First-principles data

Calculations on MgCu2Se2 [R-3m] with PBEsol+D3 yield a volume of 17 Å³/atom.